Simulation summary

Crystal  Symmetry  Case  Method  Calculated bandgap [eV]
InF  I4/mmm  -  HSE06  1.41
ordered Mg0.5Cd0.5O  R3m  -  LDA  0.69
Fe3PtB2  Fmm2  using the Fe3NiB2 cell parameters  HSE06  0.00
CsBaHgSb  F-43m  -  MS2  0.81